Crystal; Symmetry; Case; Theory; Result
AsInO3; R3m; -; r2SCAN, harmonic; "minimum optical phonon frequency at q = 0 (r2SCAN, imaginary given as negative) 145 cm⁻¹; highest q = 0 phonon frequency from the analytic part of the r2SCAN dynamical matrix 759 cm⁻¹; min. cell-doubling phonon freq. (r2SCAN, imaginary as negative) 53 cm⁻¹; largest-magnitude imaginary frequency in the r2SCAN phonon spectrum (shown as negative, 0 if none) 0 cm⁻¹; maximum phonon wavenumber at the r2SCAN level 786 cm⁻¹; mean vibrational frequency from the r²SCAN functional 339 cm⁻¹"
silver aluminum oxide; P63/mmc; -; r2SCAN meta-GGA; total magnetic moment per atom 0.0 Bohr magnetons per atom
CNi2Ti4; Fd-3m; -; r2SCAN+DMFT at 600 K with a fixed double counting, paramagnetic; "band gap of the paramagnetic state from DMFT 0.0 eV; DMFT mass renormalization 1.20; Sommerfeld coefficient γ per formula unit from DMFT 19.0 mJ/(mol K²); largest unscreened (instantaneous) local moment along one axis within DMFT 1.63 μ_B; maximum single-axis long-lived local moment of the paramagnetic phase from DMFT 0.13 μ_B"
B3Ti2; Cmcm; -; r2SCAN meta-GGA; "density 4.56 g/cm^3; ΔE vs. competing phases 1 meV atom⁻¹; cohesion energy 6.62 eV per atom; DOS(E_F) 0.27 per eV per atom"
Pt3Te2; R32; (10-10)-oriented surface; r2SCAN+rVV10; WF 4.9 eV
CdCu2S3SeSi; Cm; (010)-oriented surface; r2SCAN meta-GGA; surface energy σ 0.6 J/m2
BeZnSi2P4; I-4; -; LAK; total magnetic moment per atom 0.0 Bohr magnetons per atom
AsO3Sc; Pnma; -; r2SCAN, harmonic; "minimum optical phonon frequency at q = 0 (r2SCAN, imaginary given as negative) 101 cm⁻¹; highest q = 0 phonon frequency from the analytic part of the r2SCAN dynamical matrix 675 cm⁻¹; min. cell-doubling phonon freq. (r2SCAN, imaginary as negative) 77 cm⁻¹; largest-magnitude imaginary frequency in the r2SCAN phonon spectrum (shown as negative, 0 if none) 0 cm⁻¹; maximum phonon wavenumber at the r2SCAN level 763 cm⁻¹; mean vibrational frequency from the r²SCAN functional 338 cm⁻¹"